Crystal	Space group	Theory	Remark	Result
TiTa₃V₂N₆	R32	DFT-PBEsol	-	density of states within about 0.4 eV of the Fermi level 0.352 states/eV per atom; shear modulus (Hill average) 206.5 GPa; Young's modulus (Hill average) 514.8 GPa; elastic constant C11 630.7 GPa; elastic constant C12 202.6 GPa; elastic constant C13 172.0 GPa
ScNiCu	Cmcm	DFT-PBEsol	-	bulk modulus 129 GPa
ScGe₂SbTe₅	Cm	DFT (r2SCAN)	without LO-TO splitting	top optical phonon 207 cm-1
MoNb2CN2	I4/mmm	MACE-MPA-0 (machine-learned potential)	-	shear modulus (Hill average) 81.08 GPa; Young's modulus (Hill average) 221.2 GPa; elastic constant C11 459.0 GPa; elastic constant C12 307.4 GPa; elastic constant C13 170.9 GPa; elastic constant C33 322.6 GPa
LaYCo₂	Amm2	DFT (r2SCAN)	-	volume 22.1 Å³/atom
NaLi2BN2	I4/mmm	DFT-PBEsol	-	energy of formation -0.79 eV/atom
Cd6Be2Se5Te3	P3m1	DFT-PBEsol	-	shear modulus (Hill average) 14.93 GPa; Young's modulus (Hill average) 40.72 GPa; elastic constant C11 64.33 GPa; elastic constant C12 39.66 GPa; elastic constant C13 36.47 GPa; elastic constant C33 101.3 GPa
NbW2Pd3	P4/mmm	DFT (r2SCAN)	-	resistivity from phonons at 300 K (in the basal plane) 16.54 μΩ cm; resistivity from phonons at 300 K (along c) 16.97 μΩ cm; electron-phonon coupling constant λ 0.479; electrons' mean free path at 300 K 7.054 nm
ScSbS	P4/nmm	hybrid DFT (HSE06)	-	calculated band gap 0.00 eV
Mg₂La₂CuAgP₄	Cm	DFT (r2SCAN)	-	hole mass (harmonic mean over directions) 0.410 m_e; highest zone-centre vibration of the computed cell 349.5 cm⁻¹; energy of mixing from MgLaCuP2 and MgLaAgP2 in the P3m1 structure 0.289 meV/atom
CdHgZn₂Te₄	Amm2	PET-OMat-S (machine-learned potential)	-	volume 32.9 Å³/atom
Au₂ZnGeTe₄	I-4	DFT-PBEsol	-	lowest optical phonon at the zone centre (negative if imaginary) 23.83 cm⁻¹; mean lattice thermal conductivity at 300 K 0.771 W/(m K); lattice thermal conductivity across the c axis at 300 K 0.789 W/(m K); mean lattice thermal conductivity at 300 K with a single isotope of each element 0.775 W/(m K)